DFT results

Crystal	System	Functional	Remark	Log10 of the reaction probability per collision (250 °C)
model native oxide of Mo: a-MoO₃, 4.1 OH nm⁻²	reaction O-H* + Hf(NMe2)4 → O-Hf(NMe2)3* + HNMe2 (Hf(NMe2)4 = tetrakis(dimethylamido)hafnium), 1.46 nm² supercell, gas pressure 10 Pa	transition-state theory on optB88-vdW//r²SCAN+rVV10	r2SCAN+rVV10 missed its lab check on sticking probabilities; an upper limit; no saddle was found; one patch of a glass that a learned potential made; the path was followed in a higher electronic state	0.0